Relaxed structures from a DFT study of Au on Si's site next to Te on Si's site in Si (Fd-3m)

They can include metastable forms and reference structures, such as a clean host or a free molecule. Learned potentials proposed many of the starting structures, and made any amorphous part.

A periodic cell (AuSi254Te, charge +1), relaxed in DD-r2SCAN (8.5% exact exchange):
256
Lattice="-10.8755 10.8755 10.8755 10.8755 -10.8755 10.8755 10.8755 10.8755 -10.8755" pbc="T T T"
Si 8.162 10.87 -8.16
Si 9.521 6.801 -6.798
Si 9.521 12.225 -6.798
Si 6.797 14.923 -6.775
Si 10.88 5.441 -5.438
Si 8.146 8.154 -5.449
Si 5.436 10.87 -5.438
Si 10.877 10.869 -5.441
Si 8.164 13.574 -5.43
Si 5.419 16.248 -5.407
Si 4.079 4.083 -4.074
Si 9.52 4.086 -4.075
Si 14.96 4.078 -4.073
Si 6.793 6.798 -4.081
Si 12.236 6.8 -4.077
Si 4.077 9.513 -4.078
Si 9.495 9.518 -4.097
Si 6.793 12.225 -4.074
Si 4.075 14.907 -4.044
Si 16.311 2.73 -2.696
Si 2.714 5.439 -2.713
Si 8.148 5.436 -2.723
Si 13.588 5.428 -2.719
Si 10.838 8.149 -2.749
Si 5.434 8.154 -2.719
Si 2.721 10.87 -2.718
Si 8.149 10.869 -2.719
Si 5.438 13.566 -2.697
Si 1.356 4.079 -1.355
Si 6.794 4.07 -1.367
Si 12.232 4.069 -1.356
Si 4.079 6.795 -1.358
Si 9.5 6.795 -1.362
Si 14.97 6.778 -1.363
Si 1.368 9.514 -1.358
Si 6.791 9.513 -1.358
Si 12.166 9.546 -1.412
Si 9.499 12.246 -1.368
Si 1.361 14.956 -1.361
Si 4.078 12.219 -1.345
Si 13.43 8.06 -0.138
Si 16.315 -0.004 0.003
Si 2.721 2.711 -0.009
Si 8.147 2.711 -0.005
Si 13.586 2.697 -0.004
Si -0.003 5.439 0.014
Si 5.436 5.431 -0.004
Si 10.849 5.418 -0.012
Si 2.723 8.154 0.003
Si 8.145 8.153 0
Si 0.021 10.883 -0.004
Si 5.437 10.867 0.01
Si 10.84 10.884 -0.001
Si 2.726 13.599 -0.003
Si 0.008 16.322 -0.005
Si 14.956 -1.36 1.366
Si 12.224 1.345 1.361
Si 1.367 1.351 1.354
Si 6.79 1.351 1.355
Si 17.672 1.352 1.363
Si 14.933 4.044 1.368
Si -1.342 4.06 1.37
Si 4.079 4.071 1.354
Si 9.499 4.062 1.363
Si 1.366 6.797 1.363
Si 6.791 6.792 1.36
Si 12.19 6.759 1.381
Si -1.326 9.536 1.369
Si 4.079 9.513 1.366
Si 9.493 9.52 1.361
Si 1.373 12.246 1.361
Si 6.791 12.242 1.358
Si -1.344 14.971 1.363
Si 4.083 14.961 1.356
Si 1.367 17.679 1.355
Si -1.352 20.391 1.354
Si 5.433 -2.715 2.716
Si 10.868 -2.718 2.72
Si 16.312 -2.719 2.721
Si 2.723 -0.005 2.716
Si 8.138 -0.018 2.715
Si 13.59 -0.007 2.721
Si 0.015 2.703 2.724
Si 5.437 2.714 2.715
Si 10.831 2.67 2.717
Si 16.313 2.704 2.727
Si 13.501 5.327 2.717
Si 2.724 5.432 2.716
Si 8.15 5.433 2.718
Si 0.014 8.156 2.727
Si 5.437 8.157 2.721
Si 10.85 8.158 2.714
Si 2.725 10.88 2.721
Si 8.145 10.885 2.723
Si -2.609 10.969 2.717
Si 0.048 13.639 2.717
Si 5.437 13.601 2.72
Si -2.714 16.32 2.718
Si 2.737 16.331 2.715
Si 0.004 19.032 2.715
Si -2.682 5.4 2.772
Si 4.088 -4.071 4.08
Si 9.511 -4.077 4.082
Si 14.948 -4.074 4.083
Si 1.363 -1.362 4.076
Si 6.79 -1.369 4.08
Si 12.229 -1.364 4.081
Si 17.67 -1.36 4.073
Si 9.486 1.327 4.082
Si 14.947 1.349 4.082
Si 4.08 1.356 4.076
Si 12.165 4.007 4.088
Si 1.368 4.073 4.077
Si 6.793 4.073 4.078
Si 14.885 6.572 4.059
Si -1.329 6.797 4.101
Si 4.078 6.799 4.073
Si 9.505 6.791 4.083
Si 1.369 9.522 4.082
Si 6.793 9.522 4.083
Si 12.216 9.486 4.095
Si -3.854 9.585 4.061
Si 4.082 12.24 4.08
Si 9.507 12.24 4.083
Si -1.288 12.305 4.088
Si -4.072 14.964 4.083
Si 1.391 14.984 4.082
Si 5.438 -5.434 5.443
Si 10.867 -5.433 5.449
Si 16.308 -5.434 5.438
Si 2.719 -2.721 5.436
Si 8.153 -2.72 5.443
Si 13.585 -2.719 5.446
Si 5.439 -0.001 5.436
Si 10.869 -0.008 5.441
Si 2.725 2.717 5.434
Si 8.153 2.714 5.437
Si 13.586 2.703 5.443
Si 0.02 5.43 5.446
Si 5.44 5.448 5.427
Si 10.865 5.427 5.436
Si 2.724 8.157 5.437
Si 8.153 8.161 5.438
Si 0.015 10.883 5.443
Si 5.437 10.884 5.446
Si 10.866 10.879 5.446
Si -2.709 13.604 5.437
Si 2.726 13.6 5.441
Si -2.654 8.175 5.468
Si 9.51 -6.792 6.813
Si 6.798 -4.08 6.806
Si 12.224 -4.078 6.811
Si 4.076 -1.357 6.792
Si 9.516 -1.367 6.802
Si 12.23 1.348 6.801
Si 1.352 1.366 6.789
Si 6.794 1.358 6.799
Si -1.361 4.079 6.793
Si 4.075 4.099 6.779
Si 9.508 4.074 6.801
Si -4.083 6.801 6.762
Si 1.369 6.8 6.801
Si 6.796 6.801 6.795
Si 12.245 6.787 6.776
Si -1.313 9.519 6.831
Si 4.081 9.516 6.797
Si 9.511 9.515 6.802
Si -4.069 12.226 6.776
Si 1.371 12.239 6.801
Si 6.796 12.245 6.811
Si 2.714 0.005 8.141
Si 5.445 2.756 8.127
Si -2.727 5.446 8.137
Si -5.43 8.149 8.141
Si 10.886 8.155 8.142
Si -5.436 13.584 8.143
Si 10.874 -8.156 8.161
Si 8.148 -5.429 8.183
Si 5.432 -2.714 8.156
Si 10.863 -2.718 8.18
Si 8.166 0.006 8.157
Si -0.004 2.722 8.155
Si 10.878 2.72 8.155
Si 2.725 5.445 8.157
Si 8.158 5.445 8.153
Si 13.597 5.432 8.15
Si 0.028 8.156 8.179
Si 5.44 8.159 8.156
Si -2.714 10.872 8.151
Si 2.723 10.872 8.157
Si 8.155 10.879 8.162
Si -0.002 13.591 8.155
Si 9.515 -9.513 9.52
Si 6.815 -1.376 9.513
Si 4.048 1.428 9.463
Si 9.525 1.362 9.52
Si -4.082 4.084 9.505
Si 1.348 4.095 9.508
Si 6.799 4.094 9.514
Si -6.797 6.798 9.504
Si -1.366 6.801 9.505
Si 4.081 6.803 9.518
Si 9.524 6.8 9.508
Si -4.08 9.515 9.504
Si 1.375 9.516 9.531
Si 6.799 9.515 9.517
Si -6.797 12.225 9.499
Si -1.362 12.233 9.515
Si 4.08 12.226 9.517
Si 6.791 -6.78 9.552
Si 9.497 -4.073 9.553
Si 5.534 0.164 10.737
Si 8.155 -8.155 10.89
Si -2.73 2.729 10.873
Si 8.176 2.745 10.864
Si 2.71 2.754 10.875
Si -5.439 5.442 10.867
Si -0.011 5.449 10.873
Si 5.441 5.449 10.876
Si -8.153 8.159 10.865
Si -2.724 8.157 10.867
Si 2.727 8.157 10.886
Si 8.163 8.158 10.871
Si -10.869 10.873 10.867
Si -5.44 10.871 10.865
Si -0.005 10.867 10.873
Si 5.422 -5.418 10.95
Si 8.135 -2.704 10.951
Te 4.036 -1.317 12.212
Si 1.286 1.432 12.205
Si -1.387 4.105 12.23
Si 4.074 4.101 12.237
Si -4.088 6.806 12.229
Si 1.352 6.802 12.234
Si 6.802 6.803 12.236
Si -6.798 9.516 12.228
Si -1.367 9.511 12.231
Si 6.841 -4.124 12.332
Si 6.835 1.404 12.257
Si 5.436 2.744 13.59
Si -0.044 2.763 13.605
Si 2.709 5.449 13.599
Si -2.736 5.455 13.597
Si 2.551 0.167 13.691
Au 5.579 -2.86 13.94
Si 4.108 1.378 14.971
Si -4.08 4.082 14.957
Si 1.354 4.087 14.959
Si 2.76 -2.761 16.263
Si 5.48 -0.041 16.264
Si -2.724 2.727 16.325
Si 2.715 2.728 16.321
Si 4.102 -1.383 17.628
Si 1.362 1.357 17.673
Si 2.736 -0.017 19.001
Si 1.369 -1.36 20.374

A periodic cell (AuSi254Te, net moment 1 μB), relaxed in DD-r2SCAN (8.5% exact exchange):
256
Lattice="-10.8755 10.8755 10.8755 10.8755 -10.8755 10.8755 10.8755 10.8755 -10.8755" pbc="T T T"
Si 9.516 9.515 -9.516
Si 10.875 8.157 -8.157
Si 9.514 6.799 -6.799
Si 14.951 6.797 -6.796
Si 8.132 8.159 -5.464
Si 5.439 5.446 -5.429
Si 16.307 5.436 -5.435
Si 13.588 8.155 -5.44
Si 5.437 10.872 -5.437
Si 8.156 13.592 -5.437
Si 5.444 16.299 -5.42
Si 4.082 4.099 -4.057
Si 9.521 4.082 -4.074
Si 6.805 6.799 -4.074
Si 12.224 6.8 -4.081
Si 4.081 9.512 -4.074
Si 9.482 9.513 -4.116
Si 6.795 12.233 -4.077
Si 4.073 14.941 -4.067
Si 10.846 8.184 -2.765
Si 5.439 2.726 -2.71
Si 16.307 2.721 -2.72
Si 8.172 5.447 -2.709
Si 13.581 5.412 -2.743
Si 2.717 5.45 -2.705
Si 5.444 8.157 -2.716
Si 2.722 10.861 -2.704
Si 8.159 10.876 -2.724
Si 5.439 13.59 -2.713
Si 2.718 16.311 -2.716
Si 4.078 1.363 -1.355
Si 9.514 1.357 -1.356
Si 14.951 1.36 -1.359
Si 20.39 1.357 -1.358
Si 1.357 4.08 -1.358
Si 6.805 4.082 -1.357
Si 12.224 4.074 -1.356
Si 17.665 4.077 -1.353
Si 4.084 6.803 -1.353
Si 9.546 6.802 -1.354
Si 14.92 6.757 -1.398
Si 1.359 9.508 -1.354
Si 6.807 9.515 -1.358
Si 4.081 12.229 -1.354
Si 1.36 14.951 -1.357
Si 6.791 14.958 -1.356
Si 4.073 17.672 -1.355
Au 13.288 7.99 -0.166
Si 10.886 10.858 -0.051
Si -0.001 0 0.001
Si 10.875 -0.001 0.001
Si 16.31 0 -0.002
Si 2.718 2.722 0.002
Si 8.132 2.692 0.003
Si 13.588 2.716 -0.001
Si 19.028 2.715 -0.002
Si 5.444 5.44 0.001
Si 10.846 5.391 0.028
Si 16.276 5.437 -0.014
Si 2.722 8.158 0.002
Si 8.169 8.151 -0.005
Si 0.003 10.876 -0.001
Si 5.445 10.872 0.001
Si 2.722 13.592 0.001
Si 0.011 16.324 -0.002
Si 5.434 16.315 0.002
Si 2.716 19.033 0.002
Si 9.551 9.499 1.343
Si 9.516 -1.36 1.359
Si 6.781 1.343 1.36
Si 1.359 1.36 1.358
Si 12.232 1.358 1.363
Si 17.672 1.355 1.359
Si 9.482 4.04 1.358
Si 4.081 4.082 1.357
Si 14.948 4.066 1.368
Si 12.214 6.645 1.427
Si 1.359 6.802 1.352
Si 6.807 6.797 1.359
Si -1.352 9.516 1.36
Si 4.083 9.514 1.358
Si 1.362 12.233 1.359
Si 6.807 12.229 1.36
Si 4.081 14.95 1.361
Si -1.341 14.974 1.363
Si 1.364 17.675 1.363
Si 5.434 -2.721 2.72
Si 10.874 -2.718 2.72
Si 2.716 0 2.718
Si 8.154 -0.004 2.718
Si 13.591 -0.001 2.72
Si 19.03 -0.002 2.715
Si -0.001 2.721 2.715
Si 5.437 2.718 2.716
Si 10.869 2.711 2.724
Si 16.311 2.709 2.718
Si -2.715 5.427 2.723
Si 8.159 5.432 2.72
Si 2.722 5.451 2.705
Si 10.886 8.105 2.702
Si 0.003 8.155 2.72
Si 5.445 8.157 2.716
Si -2.701 10.879 2.723
Si 2.721 10.869 2.713
Si 8.178 10.859 2.703
Si 0.005 13.596 2.717
Si 5.443 13.588 2.718
Si -2.717 16.32 2.717
Si 2.721 16.31 2.719
Si 13.575 5.361 2.773
Si 9.514 -4.077 4.077
Si 14.954 -4.075 4.082
Si 1.356 -1.357 4.078
Si 6.796 -1.361 4.074
Si 12.235 -1.361 4.08
Si 17.656 -1.36 4.062
Si -1.362 1.361 4.071
Si 4.076 1.364 4.072
Si 9.514 1.352 4.08
Si 14.951 1.353 4.084
Si 12.231 4.026 4.13
Si 1.358 4.101 4.053
Si 6.795 4.079 4.078
Si 17.669 4.07 4.078
Si -1.358 6.798 4.078
Si 4.081 6.802 4.073
Si 9.509 6.796 4.089
Si 14.927 6.758 4.107
Si -4.025 9.54 4.14
Si 1.362 9.515 4.078
Si 6.807 9.516 4.073
Si 12.207 9.481 4.091
Si -1.351 12.242 4.086
Si 4.08 12.225 4.069
Si 9.512 12.23 4.075
Si -4.072 14.966 4.088
Si 1.36 14.953 4.078
Si 6.794 14.954 4.08
Si 10.869 -5.435 5.441
Si 8.152 -2.722 5.435
Si 13.593 -2.718 5.442
Si -0.007 0.005 5.431
Si 5.435 -0.002 5.429
Si 10.875 -0.005 5.441
Si 8.156 2.719 5.436
Si 2.716 2.752 5.401
Si 0.001 5.439 5.435
Si 5.439 5.443 5.434
Si 10.871 5.429 5.442
Si 2.722 8.157 5.436
Si 8.149 8.152 5.444
Si 0.005 10.873 5.44
Si 5.443 10.874 5.432
Si 10.867 10.876 5.444
Si -2.716 13.599 5.443
Si 2.718 13.579 5.423
Si 8.154 13.593 5.437
Si 0 16.314 5.434
Si 13.592 2.682 5.471
Si -2.688 8.15 5.473
Si -5.437 10.88 5.465
Si 1.355 1.41 6.746
Si 9.508 -6.796 6.799
Si 6.789 -4.072 6.796
Si 12.233 -4.078 6.799
Si 4.072 -1.351 6.786
Si 9.516 -1.366 6.793
Si 12.234 1.334 6.821
Si 6.793 1.358 6.79
Si -1.363 4.083 6.795
Si 4.073 4.088 6.785
Si 9.513 4.075 6.802
Si -4.078 6.795 6.808
Si 1.36 6.799 6.795
Si 6.791 6.8 6.802
Si 12.229 6.79 6.802
Si -6.8 9.516 6.813
Si -1.341 9.519 6.818
Si 4.081 9.517 6.794
Si 9.508 9.513 6.801
Si -4.072 12.243 6.81
Si 1.36 12.233 6.797
Si 6.794 12.236 6.798
Si 4.067 14.936 6.78
Si 8.161 0.004 8.147
Si 2.699 0.053 8.081
Si -0.004 2.722 8.149
Si 5.444 2.736 8.143
Si 10.869 -8.154 8.16
Si 8.142 -5.437 8.158
Si 5.4 -2.734 8.157
Si 10.872 -2.72 8.159
Si 10.876 2.715 8.159
Si -2.718 5.437 8.162
Si 2.718 5.44 8.155
Si 8.157 5.443 8.156
Si -5.438 8.154 8.165
Si 0.011 8.154 8.168
Si 5.434 8.158 8.159
Si 10.875 8.159 8.158
Si -8.16 10.881 8.165
Si -2.717 10.872 8.164
Si 2.721 10.875 8.154
Si 8.153 10.877 8.158
Si 0 13.589 8.159
Si 1.338 -1.293 9.365
Si 9.511 -4.083 9.513
Si 6.806 -1.383 9.488
Si -1.366 1.37 9.516
Si 4.051 1.387 9.478
Si 9.518 1.358 9.517
Si 1.353 4.082 9.51
Si 6.798 4.088 9.515
Si -1.359 6.798 9.519
Si 4.073 6.8 9.516
Si 9.517 6.8 9.517
Si -9.518 9.517 9.519
Si -4.08 9.514 9.521
Si 1.364 9.519 9.52
Si 6.795 9.516 9.517
Si 5.576 0.15 10.779
Si 10.872 -5.437 10.875
Si 8.161 -2.716 10.879
Si -2.726 2.724 10.872
Si 2.721 2.735 10.876
Si 8.188 2.754 10.869
Si -0.001 5.438 10.879
Si 5.438 5.445 10.873
Si -2.719 8.155 10.879
Si 2.716 8.158 10.877
Si 8.157 8.159 10.875
Si -5.449 10.865 10.878
Si 9.516 -6.802 12.229
Si 6.806 -4.107 12.212
Si 1.332 1.372 12.201
Si -1.367 4.082 12.233
Si 4.076 4.094 12.236
Si -4.081 6.797 12.236
Si 1.357 6.8 12.236
Si 6.796 6.801 12.234
Si -6.804 9.511 12.237
Si 4.072 9.518 12.231
Te 4.096 -1.344 12.251
Si 6.85 1.42 12.259
Si -0.008 2.724 13.596
Si 5.438 2.745 13.6
Si -2.723 5.438 13.597
Si 2.715 5.445 13.6
Si 5.426 8.158 13.585
Si 5.576 -2.816 13.745
Si 2.622 0.144 13.739
Si 4.101 1.418 15.013
Si 1.355 4.083 14.955
Si 2.721 -2.719 16.33
Si 2.71 2.754 16.349
Si 1.355 1.36 17.679

A periodic cell (AuSi254Te, charge -1), relaxed in DD-r2SCAN (8.5% exact exchange):
256
Lattice="-10.8755 10.8755 10.8755 10.8755 -10.8755 10.8755 10.8755 10.8755 -10.8755" pbc="T T T"
Si 9.515 9.516 -9.514
Si 10.878 8.159 -8.155
Si 9.516 6.798 -6.799
Si 14.951 6.797 -6.792
Si 8.141 8.158 -5.455
Si 5.439 5.442 -5.439
Si 8.156 13.592 -5.439
Si 5.433 16.285 -5.41
Si 6.796 6.799 -4.08
Si 12.232 6.791 -4.077
Si 4.077 9.518 -4.078
Si 9.496 9.51 -4.102
Si 6.795 12.233 -4.079
Si 4.084 14.93 -4.059
Si 4.083 4.108 -4.048
Si 5.438 2.717 -2.715
Si 16.311 2.725 -2.717
Si 8.154 5.436 -2.721
Si 13.603 5.412 -2.745
Si 2.715 5.455 -2.701
Si 5.436 8.158 -2.719
Si 10.847 8.161 -2.747
Si 8.152 10.87 -2.728
Si 5.435 13.577 -2.704
Si 2.723 16.304 -2.715
Si 4.078 1.361 -1.354
Si 9.516 1.358 -1.358
Si 14.951 1.364 -1.359
Si 20.386 1.361 -1.352
Si 1.357 4.083 -1.352
Si 6.796 4.077 -1.357
Si 12.232 4.079 -1.365
Si 9.518 6.79 -1.366
Si 14.917 6.778 -1.379
Si 6.797 9.515 -1.359
Si 12.228 9.467 -1.387
Si 4.075 12.225 -1.35
Si 9.509 12.235 -1.368
Si 1.36 14.953 -1.358
Si 6.794 14.952 -1.359
Si 1.357 20.39 -1.354
Si 4.078 6.808 -1.349
Si 13.548 8.105 -0.052
Si -0.001 0 0.003
Si 10.878 0.001 0.003
Si 16.309 0.005 0.004
Si 2.717 2.719 0.003
Si 8.141 2.701 0.002
Si 13.594 2.727 0
Si 5.436 5.437 0.001
Si 10.847 5.409 0.004
Si 2.712 8.16 0.003
Si 8.157 8.15 -0.006
Si 10.864 10.842 -0.037
Si 5.435 10.869 0.003
Si 2.716 13.591 0.003
Si 8.152 13.593 -0.002
Si 0.017 16.328 0.002
Si 5.436 16.313 0.001
Si 12.228 6.77 1.311
Si 4.079 -1.361 1.362
Si 9.515 -1.357 1.36
Si 14.954 -1.357 1.358
Si 1.369 1.349 1.363
Si 6.787 1.349 1.362
Si 12.237 1.364 1.357
Si 17.672 1.364 1.361
Si -1.339 4.056 1.364
Si 4.077 4.079 1.362
Si 9.496 4.054 1.353
Si 14.956 4.089 1.356
Si 1.353 6.797 1.361
Si 6.797 6.797 1.359
Si 4.075 9.515 1.358
Si 9.508 9.516 1.36
Si 1.353 12.232 1.357
Si 6.791 12.236 1.359
Si -1.336 14.973 1.353
Si 4.075 14.954 1.36
Si 1.369 17.682 1.362
Si 5.433 -2.716 2.725
Si 10.874 -2.716 2.719
Si 2.723 -0.006 2.723
Si 8.155 -0.001 2.722
Si 13.599 0.004 2.714
Si 19.031 0.003 2.718
Si 0.014 2.704 2.718
Si 5.434 2.716 2.721
Si 10.876 2.721 2.718
Si 16.313 2.727 2.718
Si -2.694 5.411 2.71
Si 2.715 5.438 2.718
Si 8.152 5.428 2.714
Si 13.6 5.455 2.712
Si 10.864 8.12 2.686
Si -0.009 8.156 2.718
Si 5.435 8.159 2.713
Si 2.714 10.87 2.714
Si 8.146 10.873 2.717
Si -0.003 13.593 2.718
Si 5.434 13.595 2.719
Si -2.711 16.317 2.714
Si 2.719 16.314 2.722
Si 9.51 -4.072 4.08
Si 14.954 -4.074 4.08
Si 1.361 -1.362 4.083
Si 6.796 -1.358 4.084
Si 12.244 -1.357 4.068
Si 17.663 -1.358 4.068
Si -1.356 1.357 4.08
Si 4.079 1.356 4.083
Si 9.52 1.361 4.076
Si 14.955 1.364 4.075
Si -4.074 4.079 4.081
Si 1.361 4.074 4.08
Si 6.795 4.078 4.077
Si 12.246 4.086 4.067
Si -1.362 6.791 4.081
Si 4.075 6.806 4.068
Si 9.509 6.788 4.079
Si -4.052 9.467 4.085
Si 1.353 9.514 4.075
Si 6.791 9.515 4.08
Si -1.368 12.223 4.067
Si 4.074 12.224 4.068
Si 9.496 12.237 4.08
Si 1.357 14.949 4.076
Si -4.07 14.96 4.079
Si 6.789 14.959 4.08
Si 12.105 9.423 4.207
Si 5.436 -5.436 5.444
Si 10.868 -5.43 5.445
Si 2.719 -2.719 5.446
Si 8.154 -2.718 5.444
Si 13.593 -2.716 5.438
Si 0 -0.001 5.44
Si 5.437 -0.001 5.446
Si 10.889 -0.001 5.423
Si 16.31 0.001 5.435
Si 2.719 2.718 5.44
Si 8.156 2.717 5.435
Si 13.594 2.721 5.437
Si 0.002 5.438 5.437
Si 10.879 5.432 5.434
Si 5.435 5.452 5.42
Si 13.627 8.12 5.448
Si 2.716 8.159 5.435
Si 8.152 8.155 5.437
Si -5.402 10.842 5.448
Si -0.003 10.875 5.437
Si 5.434 10.876 5.438
Si -2.714 13.59 5.434
Si 2.718 13.58 5.423
Si 8.147 13.601 5.445
Si 0 16.313 5.435
Si -2.691 8.161 5.466
Si 10.825 10.893 5.487
Si 9.509 -6.791 6.804
Si 6.785 -4.068 6.809
Si 12.233 -4.072 6.802
Si 4.081 -1.363 6.808
Si 9.537 -1.355 6.776
Si 1.37 1.347 6.805
Si 6.802 1.361 6.798
Si 12.237 1.361 6.793
Si -1.359 4.076 6.796
Si 4.083 4.098 6.773
Si 9.517 4.077 6.795
Si -4.073 6.79 6.795
Si 1.36 6.798 6.797
Si 6.794 6.797 6.796
Si 12.234 6.788 6.804
Si -6.799 9.516 6.804
Si -1.336 9.51 6.817
Si 4.075 9.516 6.798
Si 9.485 9.51 6.827
Si -4.07 12.235 6.804
Si 1.357 12.232 6.793
Si 6.789 12.236 6.803
Si 4.073 14.932 6.776
Si -1.359 14.952 6.795
Si 8.182 -0.009 8.131
Si 5.433 2.747 8.128
Si 2.723 5.441 8.148
Si 10.868 -8.15 8.165
Si 8.149 -5.431 8.164
Si 5.432 -2.715 8.182
Si 10.868 -2.718 8.159
Si 2.724 -0.007 8.174
Si 13.591 -0.001 8.157
Si 0.003 2.714 8.151
Si 10.877 2.717 8.157
Si -2.718 5.436 8.159
Si 8.158 5.44 8.155
Si -5.432 8.15 8.155
Si 0.017 8.158 8.172
Si 5.436 8.157 8.157
Si 10.876 8.155 8.161
Si -8.155 10.873 8.166
Si -2.711 10.87 8.161
Si 2.719 10.878 8.157
Si 8.138 10.878 8.174
Si 0 13.592 8.157
Si 6.785 -6.785 9.527
Si 9.503 -4.068 9.527
Si 12.229 -1.358 9.516
Si 6.816 -1.324 9.497
Si 4.126 1.365 9.489
Si 9.514 1.361 9.51
Si 1.358 4.085 9.507
Si 6.803 4.076 9.51
Si -6.798 6.797 9.515
Si -1.359 6.799 9.516
Si 4.078 6.796 9.516
Si 9.517 6.797 9.518
Si -4.079 9.515 9.515
Si 1.369 9.518 9.525
Si 6.786 9.515 9.527
Si 5.488 0.045 10.824
Si 2.751 2.729 10.839
Si 8.154 -8.151 10.877
Si 5.432 -5.412 10.88
Si 10.868 -5.436 10.877
Si 8.13 -2.715 10.88
Si 10.867 -0.001 10.875
Si 8.184 2.747 10.88
Si 0 5.442 10.874
Si 5.443 5.436 10.869
Si -8.151 8.159 10.877
Si -2.72 8.158 10.876
Si 2.724 8.158 10.878
Si 8.156 8.157 10.877
Si -5.442 10.869 10.877
Au 4.299 -1.581 12.014
Si 1.23 1.488 12.142
Si 9.504 -1.363 12.232
Si 6.824 1.365 12.187
Si -1.39 4.108 12.229
Si 4.077 4.085 12.236
Si -4.09 6.808 12.234
Si 1.357 6.802 12.234
Si 6.796 6.796 12.234
Si 6.816 -4.098 12.271
Si 5.488 -2.771 13.64
Te 2.735 -0.017 13.578
Si 8.138 -0.007 13.588
Si 5.474 2.729 13.561
Si -0.05 2.768 13.612
Si 2.72 5.447 13.592
Si -2.738 5.455 13.598
Si 5.434 8.158 13.588
Si 4.126 -4.106 14.96
Si 1.357 4.098 14.956
Si 4.17 1.488 15.083
Si 2.7 2.768 16.363
Si 1.357 1.361 17.692
